First-principles data

[DFT-r2SCAN] CrPuO3 (Pnma), (100) surface, ending in 2 O over Pu: shift of the outer O atoms toward the vacuum, relative to the slab midplane = -0.19 Å
[r2SCAN+rVV10] ZrSnBi(001) (P4/nmm), Bi termination above Zr: shift of the outer Bi atoms toward the vacuum, relative to the slab midplane = -0.14 Å
[DFT-r2SCAN] RbVO2(SeO4)·3H2O(001) (P2_1), O termination above H: shift of the outer O atoms toward the vacuum, relative to the slab midplane = 0.04 Å
[r2SCAN+rVV10] Sn5Te6(10-1) (C2/m), Sn5Te6 termination above Sn5Te6: shift of the outer Sn atoms toward the vacuum, relative to the slab midplane = -0.17 Å
[DFT-r2SCAN] Y2Mg3Ag2(010) (C2/m), Y2Mg3Ag2 termination above Y2Mg3Ag2: shift of the outer Y atoms toward the vacuum, relative to the slab midplane = -0.20 Å, shift of the outer Ag atoms toward the vacuum, relative to the slab midplane = -0.13 Å
[DFT-r2SCAN] Rh2Sn(100) (Pnma), Rh termination above Rh: shift of the outer Rh atoms toward the vacuum, relative to the slab midplane = -0.47 Å
[r2SCAN+rVV10] BaInP (Pnma), (001) surface, ending in In over Ba: shift of the outer In atoms toward the vacuum, relative to the slab midplane = 0.18 Å
[DFT-r2SCAN] pentavanadium trisilicide(101) (I4/mcm), V termination above Si: shift of the outer V atoms toward the vacuum, relative to the slab midplane = -0.41 Å
[r2SCAN+rVV10] TlTmSe2(10-17) (R-3m), a half-occupied layer of Tl termination above Se: shift of the outer Tl atoms toward the vacuum, relative to the slab midplane = -0.22 Å
[DFT-r2SCAN] Pr3Ag4Sn4(100) (Immm), Pr3Ag4Sn4 termination above Pr3Ag4Sn4: shift of the outer Pr atoms toward the vacuum, relative to the slab midplane = -0.14 Å, shift of the outer Ag atoms toward the vacuum, relative to the slab midplane = -0.15 Å
[r2SCAN+U] LaNiO2(O2) (P-1), (110) surface, ending in O over O and LaNi: shift of the outer O atoms toward the vacuum, relative to the slab midplane = -0.20 Å
[DFT-r2SCAN] BiAl2S4 (P4/nnc), (110) surface, ending in half a plane of Bi over S: shift of the outer Bi atoms toward the vacuum, relative to the slab midplane = -0.46 Å
[r2SCAN+rVV10] potassium amide(111) (P2_1/m), H termination above N: shift of the outer H atoms toward the vacuum, relative to the slab midplane = -0.04 Å
[DFT-r2SCAN] FeCoP(210) (Pnma), P termination above Fe: shift of the outer P atoms toward the vacuum, relative to the slab midplane = 0.18 Å
[r2SCAN+U] CaCoSi2O6 pyroxene(010), a half-occupied layer of O termination above Ca: shift of the outer O atoms toward the vacuum, relative to the slab midplane = -0.02 Å
[DFT-r2SCAN] LiFe6Ge4 (R-3m), (01-12) surface, ending in half a plane of Li over Fe: shift of the outer Li atoms toward the vacuum, relative to the slab midplane = -0.09 Å